{"compound": "Ag", "space_group": "Fm-3m", "system": "substrate-free layer, 0.71 nm thick, parallel to the (111) plane, 3 atomic layers, with 6.9 H atoms/nm² adsorbed in an ordered layer on the top face", "method": "RPBE on rescaled r2SCAN geometries", "remark": "not checked against measurements", "hydrogen adsorption energy ΔE_ads per adatom (referenced to ½ H2, negative if favorable, without zero-point correction) [eV]": 0.32}
{"compound": "MoSi2", "space_group": "I4/mmm", "system": "substrate-free layer, 2.94 nm thick, parallel to the (110) plane, 13 atomic layers, with 5.6 H atoms/nm² adsorbed in an ordered layer on the top face", "method": "RPBE on rescaled r2SCAN geometries", "remark": "not checked against measurements", "hydrogen adsorption energy ΔE_ads per adatom (referenced to ½ H2, negative if favorable, without zero-point correction) [eV]": -0.12}